Calculated properties

* cubic ZrC (zirconium carbide) (Fm-3m), fluorine at an interstitial site, another low site, F takes a site of C and pushes that atom out, F next to 6 Zr and 1 C, host C displaced off the lattice sites, 0.21 Å from the nearest ideal C site: r²SCAN+rVV10 on rescaled r²SCAN geometries (remark: not checked against measurements) energy relative to the most stable r2SCAN site (F with 6 Zr and 1 C neighbors, host C displaced off the lattice sites) excluding zero-point energy 0.17 eV
* HfCpCl2 adsorbed on Hf/N-terminated HfN(100): r²SCAN+rVV10//rev-vdW-DF2 (remark: the same calculation in rev-vdW-DF2 missed its lab check) E_f (vs. Hf(s), CH4(g), HCl(g), H2(g)) -0.53 eV
* dissociation of Al(N(CH3)2)(Me-amd)* into Al(Me-amd)* and N(CH3)2* on Al/Ru-terminated RuAl(110), Me-amd: N,N'-dimethylacetamidinate: optB88-vdW//rev-vdW-DF2 (remark: this method puts whole depositions too far uphill) Δ_rE for separately adsorbed species 0.53 eV
* h-boron nitride, vacancy–carbon complex (V_B–C_N), at the measured lattice, charge -1, spin 1/2, about C1 symmetry, nucleus: B with 2 N at 1.40 to 1.45 Å and 1 C at 1.56 Å, 1.56 Å from the atom with the most spin: HSE06 (remark: a lower, rearranged state exists) boron-11 quadrupole coupling constant (QCC) 3.99 MHz, electric field gradient asymmetry parameter 0.19, atomic spin population (Voronoi partitioning) 0.070 electrons, N_s↑ − N_s↓ in the atom's PAW sphere -0.002 electrons, PAW-sphere p spin population of the atom 0.023 electrons
* fivefold site on the (01-12) surface of GaF3, ligand transfer F* + SiCl4 → Cl* + SiFCl3, which hands Cl to a top Ga atom (originally bonded to 5 F; already with 1 Cl in place of as many F), 2.01 nm² cell: RPBE//r²SCAN+rVV10 (remark: r2SCAN+rVV10 missed its lab check on barriers; a higher saddle may lie on the way; other bonds change too; the ligand ends on another atom; the saddle covers only a later part of the step) overall barrier including desorption (largest rise from any state to a later one) 0.91 eV
* Si-Si bond of SiH-Si at a corner of an H-terminated ten-atom silicon cluster (a (111) surface model), oxidized by H2O2 in the presence of HCl in water, 3 further explicit waters, etchant at 1 mol/L, its parts already together, one-step oxidation: PBE0-D3(BJ)/SMD//B3LYP-D4 (remark: this method missed its lab check) Gibbs free energy of the reactant complex relative to the separated reactants at 25 °C 32.9 kJ mol⁻¹, transition-state Gibbs free energy relative to separated reactants, formation of 2 Si-O bonds with Si-Si and O-O cleavage and 2 H transfers at 25 °C 128.3 kJ mol⁻¹, Gibbs energy ΔG of the post-reactive complex relative to the reactants at infinite separation (25 °C) -421.6 kJ mol⁻¹
* clean Pd(111), surface Pd atom (bonded to 9 Pd, and to C of the adsorbate; 0.1 Å above the adsorbate-free surface's top heavy atom) beside intact adsorbed acetylacetone (enol), coverage 0.95 per nm²: r²SCAN+rVV10 smallest bond length d(Pd–Pd) 2.75 angstrom, upper end of the Pd–Pd bond-length range 2.84 angstrom, bond length between surface Pd and adsorbate C 2.19 angstrom
* galena (PbS) (Fm-3m), As on S's site: HSE06 nearest-neighbour As–Pb distance, charge state -1 2.91 angstrom, off-center distance of the As dopant, charge state -1 0.01 angstrom
* orthorhombic (Pca2_1) HfO2(001) ferroelectric capacitor with Ti-terminated TiN(111) electrodes at zero bias, 8 cation planes thick, rock-salt TiN strained to fit the film, abrupt single-domain model, polarization counted from cubic fluorite, with 1 O removed for each outermost cation at its top interface: r²SCAN+rVV10 (remark: not checked against measurements; electrons in the film probably pin an interface's barrier) difference in average electron barrier height of the two interfaces (polarization up minus down) -0.66 eV
* baddeleyite (zirconia), hydrogen–yttrium complex (H_i–Y_Zr), charge +1, spin 1/2, about C1 symmetry, nucleus: O with 3 Zr at 2.06 to 2.14 Å, 4.96 Å from the atom with the most spin: HSE06 (remark: a lower, rearranged state exists) isotropic ¹⁷O hyperfine constant A_iso -3.27 MHz, anisotropic part b of the ¹⁷O hyperfine interaction (A∥ = a_iso + 2b) -3.72 MHz, ¹⁷O nuclear quadrupole coupling e²Qq/h 0.68 MHz, electric field gradient asymmetry parameter 0.62, atomic spin population (Voronoi partitioning) 0.021 electrons, N_s↑ − N_s↓ in the atom's PAW sphere 0.001 electrons
* beta-silicon nitride, hydrogen–vacancy complex (H_i–V_Si), net spin 1 μB at charge -2 and 0 μB at charge -3: DD-r²SCAN (remark: one charge is never the lowest (negative U)) ΔQ in the one-dimensional configuration coordinate diagram (-2/-3) 1.29 amu^½ Å, largest atomic displacement between the -2 and -3 charge states 0.13 angstrom
* the product complex of the gas-phase protolysis Rh(OH)2F4 + H2O → Rh(OH)3F3 + HF, quartet: PW6B95-D3(BJ)//ωB97X-D3(BJ) (remark: not checked against measurements) relative enthalpy at 298 K (vs. separated reactants) -53.1 kJ mol⁻¹
* cubic lanthanum oxide, palladium at an interstitial site: G₀W₀@r²SCAN + r²SCAN relaxation energies (remark: a lower state may be missing; less sure for a partly filled d or f shell; r2SCAN misplaces the host's 4f levels; a charge may not be stable; the host's gap may be too narrow; not converged with the cell's size; not checked against measurements) (2+/3+) triple donor level above the valence band 1.03 eV
* reaction OH* → H* + O* on Ru/Si-terminated CsCl-type RuSi(110) precovered with 10.3 O per nm², 0.97 nm² cell: harmonic transition-state theory on RPBE//rev-vdW-DF2 (remark: the surface itself rearranges; the layer rearranges into a lower form than its reference; the layer has a lower arrangement that the search missed; counts from the reactant's rearranged layer; may include a further rebuilding of the surface; the barrier may be too low, as DFT didn't follow the whole path) base-10 logarithm of the forward reaction rate constant in s⁻¹ at 200 °C -1.0, base-10 logarithm of the forward reaction rate constant in s⁻¹ at 300 °C 1.4, base-10 logarithm of the forward reaction rate constant in s⁻¹ at 400 °C 3.1
* 4H-SiC (P63mc), Ga on Si's site next to S on C's site, in its lowest form at each charge: DD-r²SCAN (remark: not checked against measurements) defect relaxation volume for q = 0 14.0 Å³, biaxial strain coefficient of the formation energy, (001) plane, tensile strain positive, charge state q = 0 -405 meV/%, lowest slope of formation energy vs. tensile strain among defect orientations, uniaxial stress along [100], charge 0 -166 meV/%, rate of change of the formation energy with uniaxial-stress tensile strain along [100], q = 0, highest value over orientations -152 meV/%
* amorphous InGaZnO_x (In/Ga/Zn molar ratio 1/2/1), O atom (bonded to 3 Ga; 3.23 Å from the defect) at interstitial H (charge -1; as a hydroxyl; nearest metals Ga at 2.5 Å, In at 2.7 Å, In at 3.0 Å, Ga at 3.1 Å and Zn at 3.1 Å): r2SCAN (remark: such values missed their lab check; a learned potential made the glass; it may ionize in a larger cell; metals trap two of the electrons, and in HSE06 such forms are almost never as stable as charge +1) C_Q (e²qQ/h) of ¹⁷O 4.81 MHz, quadrupolar asymmetry parameter η_Q 0.30
* transfer of one fluorine atom from IrF6* to the surface, leaving IrF5*, on H-modified IrAl(110) (Al/Ir-terminated, 7.8 preadsorbed H/nm²), 1.02 nm² cell: optB88-vdW//rev-vdW-DF2 (remark: the same calculation in rev-vdW-DF2 missed its lab check on clean surfaces' barriers; the layer rearranges into a higher form than its reference, and a lower one may exist; an adsorbed state may be short-lived) forward activation barrier from the adsorbed reactant 0.00 eV
* perovskite-type SrHfO3 co-doped on the Hf sublattice with 1 Zn and 2 Nb per 8 formula units, lowest arrangement found, stress-free, space group P-1, pseudocubic axes a ≤ b ≤ c, single domain at 0 K and fixed strain: r²SCAN+rVV10 with PBEsol's Born charges and ε∞ (remark: this method missed its lab check) lowest principal static k-value 32.7, second-largest principal static dielectric constant 35.5, largest principal component of the total (electronic + ionic) static dielectric tensor 43.5
* a-SiO2 (4.1 OH/nm²), C atom (in a molecule with no bond to the surface; bonded to H and 2 C; one of 4 alike) of intact adsorbed benzotriazole, coverage 0.69 per nm²: PBEsol ΔSCF on r²SCAN+rVV10 geometries (remark: not checked against measurements; one small patch, and a learned potential made the glass; the surface is metastable, as it has a lower form) core-level C 1s binding-energy shift (relative to C bonded to H and 2 C in gaseous benzotriazole, a mean over 4 such atoms) -0.63 eV
* P-site-doped InP (F-43m) with 3.1×10²⁰ As atoms per cm³ (1.56% of that sublattice), periodic array of neutral dopants, at the undoped r2SCAN+rVV10 lattice, no spin-orbit coupling: LAK on r²SCAN geometries (remark: not checked against measurements) ratio of doped to pristine conduction band velocity where E_F would lie with one electron per dopant, corrected for the array's zone folding 1, unfolded conduction band (CB) weight at the Fermi level for an electron density equal to the dopant density 100 %, fraction of conduction-band weight on arsenic at the level one electron per dopant would fill to 0.5 %, CB weight on replaced host atom (undoped, at E_F for n = N_dopant) 0.6 %
* clean Ta(110), C atom (in C2H5Ga; bonded to 2 H, C and Ga) of reacted GaEt3 (split into C2H5Ga (on Ta), C2H5 (on Ta), C2H4 (on Ta) and H (on Ta)), coverage 0.81 per nm²: r²SCAN on r²SCAN+rVV10 geometries (remark: other products may be lower) ground-state q_Bader(C) -0.32 e
* gas-phase dissociative ionization e⁻ + SbH(iPr)2 → Sb(iPr)2⁺ + H + 2 e⁻: B2GP-PLYP-D3(BJ)//ωB97X-D3(BJ) (remark: not checked against measurements) thermodynamic threshold (T = 0 K) 9.82 eV
* bilayer of a-Al2O3 on top of a-InGa3Zn2O8, O atom (bonded to 1 Ga at 1.84 Å and 2 Zn at 1.89 to 1.92 Å; 2.7 Å from the defect's centre; 1.4 Å into the amorphous InGa3Zn2O8 from the interface) at a Ga vacancy with added H (charge -2; 1.6 Å into the amorphous InGa3Zn2O8 from the interface) in a stack: HSE06 (remark: one small model of the interface; includes a wider rearrangement of the stack; atoms move off their sites) IAO-derived net atomic charge q(O) in the ground state -1.13 e
* initially bare W(110), then modified (added F: 4.7 per nm²), recoil ejection of W from the surface, kick along the outward normal to the W atom, which has 10 W-W and 1 W-F bonds to the surface and lies 1.59 Å below the highest atom, 0.85 nm² cell at 0 K, one trajectory after a recoil of 11.67 eV: r²SCAN molecular dynamics net upward shift of the tungsten atom 157.01 fs into the trajectory 3.51 angstrom, net upward shift of the tungsten atom 199.51 fs into the trajectory 4.02 angstrom, net upward shift of the tungsten atom 245.27 fs into the trajectory 4.50 angstrom